Simulation summary

Ce₆Fe₂Ga in Immm / DFT-r2SCAN / density: 7.15 g/cm^3 / decomposition energy ΔE_d (compound minus competing phases): 137 meV/atom / cohesive energy: 4.01 eV/atom / electronic DOS g(E_F): 1.14 per eV per atom
C₃Nb₃Y in P1 / DFT-r2SCAN / density: 6.87 g/cm^3 / decomposition energy ΔE_d (compound minus competing phases): 13 meV/atom / cohesive energy: 7.23 eV/atom / electronic DOS g(E_F): 0.29 per eV per atom